According to DFT-PBEsol, the (001) surface of ScPt₅Si (P4/mmm, tetragonal) has a work function of 5.12 eV.

At the DFT-HSE06 level, Al₂(CN₂)₃ (R3̄c, rhombohedral) shows a volume of 10.7 Å³/atom.

According to DFT-HSE06, LiZn₂BO₄ (I4̄2m, tetragonal) has a calculated band gap of 4.81 eV.

According to r2SCAN+rVV10, Rb₂Ge₂SiO₇ (P2₁, monoclinic) has a volume of 15.7 Å³/atom.